Computed values

Zr₅AlSn₃ (P6₃/mcm, #193), point defect V_Zr⁰ (7-fold site), 36-atom cell
functional: r2SCAN meta-GGA
average outward relaxation of the first-neighbor shell around the defect: -0.174 Å
displacement d_max of the most displaced host atom: 0.339 Å

(001)-oriented BiAlO₃ surface (Pcca, #54), 19.6 Å film
functional: WC
EA: 3.60 eV

211 MAX phase Nb₂AlC, point defect Ge_C, 1 in 8
functional: SOGGA11
remark: doubtful: it includes the strain energy of another functional's geometry
substitution energy: 4.42 eV

monoclinic WP₂, point defect Wᵢ⁰, 36-atom cell
functional: DFT (PBEsol)
DOS within ~0.4 eV of EF: 0.368 states/eV per atom

LiAlSe₂ (I4̄2d, #122)
functional: HSE06 hybrid DFT
average volume per atom: 23.1 Å3/atom

VSn₂Se₆ (C2/m, #12)
functional: r²SCAN+D3(BJ)
DOS within ~0.2 eV of EF: 0.326 states/eV per atom
spin polarization ratio near the Fermi energy: 72.44 %
largest on-site spin moment: 1.448 Bohr magnetons

Ti₅Si₃ (I4/mcm, #140), point defect V_Ti⁰ (14-fold site), 32-atom cell, Si-rich
functional: PET-OMAD-S (machine-learned potential)
formation energy E_f: 1.63 eV

(111)-oriented Ti₂Rh₆B surface (Fm3̄m, #225), 9.0 Å film
functional: BLYP
vacuum work function: 4.57 eV

(100)-oriented Hf₂TiCrN₄ surface (I4̄m2, #119), 8.8 Å film
functional: r2SCAN meta-GGA
⟨dNN⟩: 2.102 Å
vertical distance between the film's topmost and bottommost nuclei: 6.782 Å
minimum distance between any two atoms: 1.991 Å

Tl₄ZrS₄ (C2/m, #12), point defect O_S (2-fold site), 1 in 12
functional: rVV10
substitution energy: -1.86 eV

Sc2S3 (R-3), Zr substituting for Sc (site 1 of 3), 1 in 12
functional: SCAN
total magnetic moment per cell: 1 Bohr magnetons
largest on-site spin moment: 0.357 Bohr magnetons

(101̄0)-oriented Sr₂Ni₃ surface (P3̄m1, #164), 10.5 Å film
functional: WC
remark: doubtful: the cells may be in different spin or electronic states, so their differences needn't come from the stated change
DOS within ~0.2 eV of EF: 1.161 states/eV per atom

Sr₅Ga₅Bi (P6̄m2, #187), point defect Pb_Bi, 1 in 4
functional: DFT (PBEsol)
substitution energy: 0.54 eV

In₃GaP₂As₂ (P4̄m2, #115), point defect V_P⁰ (next to 2 Ga and 2 In), 32-atom cell, from the pure elements
functional: MACE-MPA-0 (machine-learned potential)
formation energy E_f: 2.07 eV

Cu₂RhTi₃ (P4/mmm, #123)
functional: DFT (PBEsol)
DOS within ~0.4 eV of EF: 1.132 states/eV per atom
spin polarization ratio near the Fermi energy: 0.45 %
largest on-site spin moment: 0.455 Bohr magnetons

SnGe5S3Te3 (P1)
functional: DFT (PBEsol)
unit cell dimension a: 4.107 Å
unit cell dimension b: 6.844 Å
lattice constant c: 10.89 Å

Ba₂AgO₆I (R3̄, #148), point defect Br_I, 1 in 4
functional: PBEsol+D3(BJ)
theoretical width of the largest electronic gap close to EF: 0.579 eV
theoretical energy separation between the highest filled and lowest empty states: 0.155 eV

(010)-oriented Ba₆NO₃F₂ surface (C2/m, #12), 17.6 Å film
functional: HSE06 hybrid DFT
theoretical Eg: 0.00 eV

V5Ga2Si (I4/mcm), Al substituting for Ga, 12.5% Al
functional: r2SCAN meta-GGA
unit cell dimension a: 6.315 Å
lattice constant c: 10.89 Å
average distance from the impurity site to the 9 nearest atoms: 2.521 Å
ΔV_atom/V_atom: 0.088 %

Y₃HfNi₈ (R3m, #160), point defect V_Y⁰ (next to 12 Ni and 4 Y), 36-atom cell
functional: HSE06 hybrid DFT
DOS within ~0.4 eV of EF: 0.478 states/eV per atom

(010)-oriented BaRu₂Ge₂ surface (Fddd, #70), 13.1 Å film
functional: HSE06 hybrid DFT
remark: doubtful: it includes the strain energy of another functional's geometry
surface energy σ: 1.63 J/m²

Co₆BPb₂ (Fm3̄m, #225)
functional: MACE-MPA-0 (machine-learned potential)
isotropic shear modulus μ (Hill approximation): 53.67 GPa
VRH Young's modulus: 144.6 GPa
second-order elastic constant C11: 205.9 GPa
second-order elastic constant C12: 132.8 GPa
second-order elastic constant C44: 69.38 GPa
highest Γ-point phonon frequency of the simulation cell: 509.0 cm⁻¹

Pb₃SSeTe (P3m1, #156), point defect Pb_Te⁰ (site 1 of 2), 36-atom cell
functional: DFT-LDA
theoretical energy separation between the highest filled and lowest empty states: 0.000 eV

Ga₃Al₅As₃Sb₅ (Cm, #8), point defect Se_As (site 1 of 3), 1 in 9
functional: r2SCAN meta-GGA
remark: doubtful: the k-mesh, or the interpolation on it, may be too coarse
average distance from the impurity site to the 4 nearest atoms: 2.642 Å
ΔV_atom/V_atom: 0.701 %